[DFT-HSE06] BiSrSe3 [C2/m, monoclinic]: mean distance d_avg of the 7 nearest atoms from the Sr site = 3.347 Å
[DFT-PBEsol] SrSe3 [Pc]: mean distance d_avg of the 7 nearest atoms from the Sr site = 3.156 Å
[DFT-HSE06] SrAg2SiSTe3 [Cm]: mean distance d_avg of the 7 nearest atoms from the Sr site = 3.511 Å